First-principles data

- reaction Ni(dmap)* → Ni(CH3N(CH3)CHCH(CH3)O)* + H* on Ni/Si-terminated NiSi(111), dmap: 1-dimethylamino-2-propoxide: harmonic transition-state theory on r2SCAN+rVV10//rev-vdW-DF2 (remark: the same calculation in rev-vdW-DF2 missed its lab check on barriers) log10 of the forward rate constant in s⁻¹ at 200 °C -2.3, log10 of the forward rate constant in s⁻¹ at 300 °C 0.4, log10 of the forward rate constant in s⁻¹ at 400 °C 2.3, log10 of the site-normalized backward rate constant in s⁻¹ at unit coverages, 300 °C 0.4
- dissociation step *CH2C → *CH2 + *C on the (110) facet of W: harmonic transition-state theory on RPBE//rev-vdW-DF2 log10 of the forward rate constant in s⁻¹ at 200 °C 0.8, log10 of the forward rate constant in s⁻¹ at 300 °C 3.0, log10 of the forward rate constant in s⁻¹ at 400 °C 4.6, log10 of the site-normalized backward rate constant in s⁻¹ at unit coverages, 300 °C 0.8
- *MoOBr2 → *MoOBr + *Br on Mo3Si(110) (Si-terminated): harmonic transition-state theory on rev-vdW-DF2 (remark: this method missed its lab check on barriers) log10 of the forward rate constant in s⁻¹ at 200 °C 10.4, log10 of the forward rate constant in s⁻¹ at 300 °C 10.8, log10 of the forward rate constant in s⁻¹ at 400 °C 11.1, log10 of the site-normalized backward rate constant in s⁻¹ at unit coverages, 300 °C 11.6
- the reaction RuCl2(CO)3* + H* → RuCl(CO)3* + HCl* on Al-terminated RuAl(100): harmonic transition-state theory on rev-vdW-DF2 (remark: this method missed its lab check on barriers; only an estimate, as no saddle converged) log10(kf/s⁻¹) at 200 °C, per site at unit coverages -6.0, log10(kf/s⁻¹) at 300 °C, per site at unit coverages -2.7, log10(kf/s⁻¹) at 400 °C, per site at unit coverages -0.4, log10 of the site-normalized backward rate constant in s⁻¹ at unit coverages, 300 °C 6.0
- surface reaction CCCHO_ads → CCCO_ads + H_ads on single-crystal Ru(10-15): harmonic transition-state theory on optB88-vdW//rev-vdW-DF2 (remark: the same calculation in rev-vdW-DF2 missed its lab check on barriers) log10 of the forward rate constant in s⁻¹ at 200 °C 8.3, log10 of the forward rate constant in s⁻¹ at 300 °C 9.3, log10 of the forward rate constant in s⁻¹ at 400 °C 9.9, log10 of the site-normalized backward rate constant in s⁻¹ at unit coverages, 300 °C 6.5
- surface reaction OBO_ads → BO_ads + O_ads on single-crystal Rh(211): harmonic transition-state theory on rev-vdW-DF2 (remark: this method missed its lab check on barriers; the barrier may be too low, as DFT didn't follow the whole path) log10 of the forward rate constant in s⁻¹ at 200 °C -2.9, log10 of the forward rate constant in s⁻¹ at 300 °C -0.1, log10 of the forward rate constant in s⁻¹ at 400 °C 1.8, log10 of the site-normalized backward rate constant in s⁻¹ at unit coverages, 300 °C 2.2
- dissociation of adsorbed TiF into adsorbed Ti and adsorbed F on the Si-terminated (111) surface of C54 TiSi2: harmonic transition-state theory on RPBE//rev-vdW-DF2 log10 of the forward rate constant in s⁻¹ at 200 °C 1.4, log10 of the forward rate constant in s⁻¹ at 300 °C 3.3, log10 of the forward rate constant in s⁻¹ at 400 °C 4.6, log10 of the site-normalized backward rate constant in s⁻¹ at unit coverages, 300 °C 12.3
- reaction chd* → cyclo[CH2CHCHCHCHCH]* + H* on Si-terminated tetragonal WSi2(112), chd: 1,3-cyclohexadiene: harmonic transition-state theory on r2SCAN+rVV10//rev-vdW-DF2 (remark: the same calculation in rev-vdW-DF2 missed its lab check on barriers) log10 of the forward rate constant in s⁻¹ at 200 °C -0.3, log10 of the forward rate constant in s⁻¹ at 300 °C 2.3, log10 of the forward rate constant in s⁻¹ at 400 °C 4.1, log10 of the site-normalized backward rate constant in s⁻¹ at unit coverages, 300 °C 1.7, common logarithm of the reaction probability per molecule striking the surface from the gas at 300 °C 0.0